Calculated properties

According to PBE0-D3(BJ), the gas-phase reaction Ru(EtCp)(dmpd) + HF → Ru(dmpd)F + EtCpH (dmpd: 2,4-dimethylpentadienyl) (remark: not checked against measurements) has a heat of reaction at 298 K (ΔH, negative if exothermic) of 205.2 kJ/mol and an entropy of reaction at 298 K and 1 bar of 64 J/(mol K).

According to CCSD(T)//PBE0-D3(BJ), the gas-phase reaction GeCl3(NHtBu) → GeCl3(NH2) + Me2C=CH2 (remark: not checked against measurements) has a heat of reaction at 298 K (ΔH, negative if exothermic) of 69.8 kJ/mol.

According to PBE0-D3(BJ), the gas-phase reaction SiBr2I2 → SiBrI2 + Br (remark: not checked against measurements) has a ΔH_rxn at 298 K of 342.5 kJ/mol and an entropy of reaction at 298 K and 1 bar of 148 J/(mol K).

According to r2SCAN-D4//PBE0-D3(BJ), the gas-phase reaction In(dmap) + H2O → In(OH) + Hdmap (dmap: 1-dimethylamino-2-propoxo) (remark: not checked against measurements) has a heat of reaction at 298 K (ΔH, negative if exothermic) of 38.6 kJ/mol.

According to ωB97M-V//ωB97X-D3(BJ), the gas-phase reaction Zr(N(CH3)2)4 + cyclo[CH2SiH2CH2SiH2] → Zr(CH2SiH2CH2SiH2N(CH3)2)(N(CH3)2)3 (second reactant: a molecular model of a carbosilane ring of two Si; surface modeled: a low-k organosilicate) (remark: not checked against measurements; the new group bends back onto the metal, which a surface may not allow) has a heat of reaction ΔH at 298 K of -88.0 kJ/mol, a ΔG of reaction at 100 °C and 1 bar of -9.0 kJ/mol, a ΔG of reaction at 200 °C and 1 bar of 11.2 kJ/mol, a ΔG of reaction at 300 °C and 1 bar of 31.0 kJ/mol and a ΔG of reaction at 400 °C and 1 bar of 50.4 kJ/mol.

According to CCSD(T)//PBE0-D3(BJ), the gas-phase reaction SnMe3(iPr) → SnHMe3 + propene (remark: not checked against measurements) has a heat of reaction at 298 K (ΔH, negative if exothermic) of 94.1 kJ/mol.

At the ωB97M(2)//PBE0-D3(BJ) level, the gas-phase reaction SiMe(NMe2)3 → SiHMe(NMe2)2 + MeN=CH2 (remark: not checked against measurements) shows a heat of reaction at 298 K (ΔH, negative if exothermic) of 162.7 kJ/mol.

According to rev-vdW-DF2//PBE0-D3(BJ), the gas-phase reaction CH2CHCHCCH2 → CH2CHCCCH2 + H (remark: not checked against measurements) has a ΔH_rxn at 298 K of 350.8 kJ/mol.

At the r2SCAN-D4//PBE0-D3(BJ) level, the gas-phase reaction AlH2(CF3) → AlH + CHF3 (remark: not checked against measurements) shows a heat of reaction at 298 K (ΔH, negative if exothermic) of 112.1 kJ/mol.

At the PBE0-D3(BJ)//ωB97X-D3(BJ) level, the gas-phase reaction Al(CH3CH(CH3)O)(CH3)2 + SiF(OSiH3)3 → Al(CH3)2F + Si(OSiH3)3(OCH(CH3)2) (second reactant: a molecular model of a fluoride; surface modeled: silica) (remark: not checked against measurements; the pair has a much lower bound form, so the molecule may stay on the site instead) shows a heat of reaction ΔH at 298 K of -21.6 kJ/mol.

At the ωB97M(2)//PBE0-D3(BJ) level, the gas-phase reaction Ni(acac)2 → Ni(acac)(CH3) + CH3C(O)CHCO (acac: acetylacetonate) (remark: not checked against measurements; a ground state's spin is unsure) shows a ΔH_rxn at 298 K of 318.8 kJ/mol.

At the PBE0-D3(BJ) level, the gas-phase reaction Al(acac)I2 → Al(CH3C(O)CHC(CH2)O)I + HI (acac: acetylacetonate) (remark: not checked against measurements) shows a ΔH_rxn at 298 K of 286.5 kJ/mol and an entropy of reaction at 298 K and 1 bar of 144 J/(mol K).

According to r2SCAN-D4//PBE0-D3(BJ), the gas-phase reaction GeCl3(OiPr) → GeCl3(OH) + propene (remark: not checked against measurements) has a heat of reaction at 298 K (ΔH, negative if exothermic) of 71.0 kJ/mol.

According to PBE0-D3(BJ), the gas-phase reaction ZnCl(NiPr2) → ZnCl(NHiPr) + propene (remark: not checked against measurements) has a heat of reaction at 298 K (ΔH, negative if exothermic) of 85.3 kJ/mol and an entropy of reaction at 298 K and 1 bar of 183 J/(mol K).

According to r2SCAN-D4//PBE0-D3(BJ), the gas-phase reaction Al(CH3)2Cl → Al(CH3)2 + Cl (remark: not checked against measurements) has a ΔH_rxn at 298 K of 505.4 kJ/mol.

At the CCSD(T)//ωB97X-D3(BJ) level, the gas-phase protolysis HfCl4 + HCOOH → Hf(HCOO)Cl3 + HCl (remark: the same calculation in ωB97M-V missed its lab check on transition metals' reaction enthalpies) shows a heat of reaction ΔH at 298 K of -10.8 kJ/mol.

At the ωB97M-V//PBE0-D3(BJ) level, the gas-phase reaction As(OEt)3 + H2O → As(OH)(OEt)2 + EtOH (remark: not checked against measurements) shows a heat of reaction at 298 K (ΔH, negative if exothermic) of 1.0 kJ/mol, a ΔrG (298 K, 1 bar) of -7 kJ/mol, a ΔrG (500 K, 1 bar) of -15 kJ/mol and a ΔrG (700 K, 1 bar) of -23 kJ/mol.

At the rev-vdW-DF2//PBE0-D3(BJ) level, the gas-phase reaction AlCpCl2 → AlCl2 + Cp (remark: not checked against measurements) shows a ΔH_rxn at 298 K of 306.7 kJ/mol.

At the CCSD(T)//ωB97X-D3(BJ) level, the abstraction reaction Ti(CH3)Cl3 + H → Ti(CH3)Cl2 + HCl in the gas phase (remark: the same calculation in ωB97M-V missed its lab check on transition metals' reaction enthalpies) shows a heat of reaction ΔH at 298 K of -18.7 kJ/mol.

According to r2SCAN+rVV10//PBE0-D3(BJ), the gas-phase reaction cyclo[C(CH(CH3)2)CH2CH2C(CH3)CHCH] → cyclo[C(C(CH2)(CH3))CH2CH2C(CH3)CHCH] + H2 (remark: not checked against measurements) has a ΔH_rxn at 298 K of 102.5 kJ/mol.

According to r2SCAN-D4//PBE0-D3(BJ), the gas-phase reaction AlCpI2 → AlCp + I2 (remark: not checked against measurements) has a ΔH_rxn at 298 K of 317.8 kJ/mol.

According to ωB97M(2)//PBE0-D3(BJ), the gas-phase reaction TiCp(NMe2)3 + H2O → TiCp(NMe2)2(OH) + HNMe2 (remark: not checked against measurements) has a heat of reaction at 298 K (ΔH, negative if exothermic) of -47.5 kJ/mol.

According to r2SCAN-D4//PBE0-D3(BJ), the gas-phase reaction CHCCHCCF2 → CHCCCCF2 + H has a ΔH_rxn at 298 K of 304.5 kJ/mol.

At the PBE0-D3(BJ) level, the gas-phase reaction Zn(OtBu)2 + HF → ZnF(OtBu) + tBuOH (remark: not checked against measurements) shows a heat of reaction at 298 K (ΔH, negative if exothermic) of -28.7 kJ/mol and an entropy of reaction at 298 K and 1 bar of 34 J/(mol K).

According to RPBE//PBE0-D3(BJ), the gas-phase reaction Al(CH2CHCH2)I2 → Al(CH2CHCH2)I + I (remark: not checked against measurements) has a ΔH_rxn at 298 K of 275.6 kJ/mol.

At the ωB97M-V//ωB97X-D3(BJ) level, the gas-phase silylation reaction Rh(CH2CHCH2)3 + SiH4 → Rh(CH2CHCH2)2(SiH3) + CH3CHCH2 (remark: not checked against measurements) shows a heat of reaction ΔH at 298 K of -53.3 kJ/mol, a ΔG of reaction at 100 °C and 1 bar of -68.9 kJ/mol, a ΔG of reaction at 200 °C and 1 bar of -72.9 kJ/mol, a ΔG of reaction at 300 °C and 1 bar of -76.8 kJ/mol and a ΔG of reaction at 400 °C and 1 bar of -80.7 kJ/mol.

According to ωB97M-V//PBE0-D3(BJ), the gas-phase reaction W(O)HBr3 → WOBr2 + HBr (remark: not checked against measurements; a ground state's spin is unsure) has a heat of reaction at 298 K (ΔH, negative if exothermic) of 138.4 kJ/mol, a ΔrG (298 K, 1 bar) of 90 kJ/mol, a ΔrG (500 K, 1 bar) of 57 kJ/mol and a ΔrG (700 K, 1 bar) of 25 kJ/mol.

According to PBE0-D3(BJ)//ωB97X-D3(BJ), the gas-phase formation of MoF5I and AlFI2 from MoF6 and AlI3 via ligand exchange (remark: not checked against measurements) has a heat of reaction ΔH at 298 K of 5.8 kJ/mol.

According to ωB97M(2)//PBE0-D3(BJ), the gas-phase reaction MoI4 + SiH4 → MoHI3 + SiH3I (remark: not checked against measurements) has a heat of reaction at 298 K (ΔH, negative if exothermic) of 71.1 kJ/mol.

According to r2SCAN-D4//PBE0-D3(BJ), the gas-phase reaction TaF4(NEt2) → TaF4(NHEt) + C2H4 (remark: not checked against measurements) has a heat of reaction at 298 K (ΔH, negative if exothermic) of 81.1 kJ/mol.

At the ωB97M-V//PBE0-D3(BJ) in PySCF level, the gas-phase reaction BH2OH → BHO + H2 (remark: not checked against measurements) shows a ΔH_rxn at 298 K of 47.8 kJ/mol.

At the r2SCAN-D4//PBE0-D3(BJ) level, the gas-phase reaction MoH2(EtCp)2 → MoH(EtCp)2 + H (remark: not checked against measurements) shows a ΔH_rxn at 298 K of 275.5 kJ/mol.